## amorphous Ta2O5 surface with OH at an areal density of 4.7 nm⁻², surface O atom (bonded to Ta, and to Ta of the adsorbate; 0.1 Å below the adsorbate-free surface's top heavy atom; one of 2 alike) beside the adsorbed product of the step O-H* + O-TaCl4* → (O)2TaCl3* + HCl (earlier: TaCl5 binds at O-H and loses Cl as HCl), areal coverage of 0.79 per square nanometer
r2SCAN ΔSCF on r2SCAN+rVV10 geometries results
remark: its lab check passed, but had no case like this; one small patch, and a learned potential made the glass; the surface is metastable, as it has a lower form; the product may have lower forms
binding energy E_b of the oxygen 1s level with respect to the vacuum level of the surface without adsorbates (calibrated to one measured line): 534.64 eV
E_B(O 1s) − E_B(substrate O 1s): -0.59 eV
O 1s initial-state shift vs. the substrate line: -0.59 eV
final-state component of the O 1s CLS (referenced to the substrate line): 0.00 eV

## hydroxylated (001) surface of monoclinic ZrO2 with 7.5 bridging OH groups per nm², O atom (in C5H7O2; bonded to C; accepting 2 H bonds from O) of reacted acetylacetone (enol) (split into C5H7O2 (on Zr) and H (on O)), areal coverage of 0.93 per square nanometer
r2SCAN ΔSCF on r2SCAN+rVV10 geometries results
remark: its lab check passed, but had no case like this; other products may be lower
binding energy E_b of the oxygen 1s level with respect to the vacuum level of the surface without adsorbates (calibrated to one measured line): 536.06 eV
E_B(O 1s) − E_B(substrate O 1s): 1.04 eV
O 1s initial-state shift vs. the substrate line: 0.06 eV
final-state component of the O 1s CLS (referenced to the substrate line): 0.98 eV

## hydroxylated bixbyite In2O3(111), with 3.4 bridging OH per nm², O atom (in C2H6InO3; bonded to C and O) of the adsorbed product of the step O-InMe2* + O3 → O-InMe(CH2-OOOH)* (earlier: InMe3 binds at O-H and loses Me as CH4), coverage 0.56 per nm²
r2SCAN ΔSCF on r2SCAN+rVV10 geometries results
remark: its lab check passed, but had no case like this; the product may have lower forms; less sure, as electrons probably drifted into a level that the hole pulls down
binding energy E_b of the oxygen 1s level with respect to the vacuum level of the surface without adsorbates (calibrated to one measured line): 537.82 eV
E_B(O 1s) − E_B(substrate O 1s): 3.95 eV
final-state component of the O 1s CLS (referenced to the substrate line): 0.74 eV

## clean (0001)-oriented α-Al2O3 surface, surface O atom (bonded to 3 Al, and to Si of the adsorbate; 0.1 Å below the adsorbate-free surface's top heavy atom; one of 2 alike) beside the adsorbed product of the step SiH3* → SiH2* + H* (earlier: SiH3(NiPr2) dissociates at its bond to NiPr2), areal coverage of 0.73 per square nanometer
r2SCAN ΔSCF on r2SCAN+rVV10 geometries results
remark: its lab check passed, but had no case like this; the product may have lower forms
binding energy E_b of the oxygen 1s level with respect to the vacuum level of the surface without adsorbates (calibrated to one measured line): 536.22 eV
E_B(O 1s) − E_B(substrate O 1s): 0.89 eV
O 1s initial-state shift vs. the substrate line: 0.75 eV
final-state component of the O 1s CLS (referenced to the substrate line): 0.14 eV